Within transition-state theory on optB88-vdW//r²SCAN+rVV10, the reaction [C4H6O2]H* + RuO4 → [C4H6O2]ORuO2(OH)* at a full inhibitor layer of butanoic acid (bound by nPrCOOH → C4H7O2* + ½ H2; 5.6 per nm²) on TiN (100), bare (1.78 nm² supercell, gas pressure 10 Pa) (remark: not checked against measurements; an unconfirmed saddle; each molecule is taken to wait as the bound ion; the adsorbed precursor is ionized, so this holds only at about one per cell; with estimated vibrations) is found to have an Arrhenius activation energy of the reaction from the adsorbed state at 250 °C of 1.44 eV, a log10 of the rate constant from the adsorbed state in s⁻¹ at 250 °C of -3.1 and a log10 of the forward rate per site in s⁻¹ at 250 °C, ignoring the reverse reaction of -3.8.

Within transition-state theory on optB88-vdW//r²SCAN+rVV10, WCl5 adsorbed on a full inhibitor layer of aniline (bound by aniline → C6H6N* + ½ H2; 2.7 per nm²), less one molecule per cell, on clean W(110) (1.48 nm² supercell, gas pressure 10 Pa) (remark: not checked against measurements; with estimated vibrations) is found to have a log10 of the equilibrium fractional coverage by the intact molecule at 400 °C, ignoring reactions of 0.0.

The reaction Hf(NMe2)4 → HfC8H24N4(H)* (in which the surface's O-H bond parts, with what it took from the surface in brackets; Hf(NMe2)4 = tetrakis(dimethylamido)hafnium) at a full inhibitor layer of 1-hexyne (bound by BuCCH + OH* → C6H9* + H2O; 5.0 per nm²) on OH-terminated amorphous HfO2 (6.7 OH nm⁻²) (A = 1.19 nm² per cell) was studied in r²SCAN+rVV10 (remark: not checked against measurements; a higher saddle may lie on the way; an unconfirmed saddle; one patch of a glass that a learned potential made; the inhibitors move aside, over an unknown barrier), where its transition-state energy relative to the separated reactants equals 1.92 eV and its reaction barrier from the adsorbed state equals 2.71 eV.

The reaction N-H* + Ru(tmm)(CO)3 → N-Ru(CO)3(tmm·H)* (Ru(tmm)(CO)3 = tricarbonyl(trimethylenemethane)ruthenium) at a full inhibitor layer of 1,2-ethanedithiol (bound by ethanedithiol + NH2* → C2H5S2* + NH3; 3.4 per nm²) on a-Si3N4 with 4.3 NH2/nm² and 4.3 NH/nm² (A = 1.16 nm² per cell) was studied in rev-vdW-DF2//r²SCAN+rVV10 (remark: not checked against measurements; its edge-sharing tetrahedra may be unusually reactive; one patch of a glass that a learned potential made; the reference layer relaxed to a lower form; the slab has a lower form), where its ΔE, separated reactants → adsorbed products equals 1.50 eV.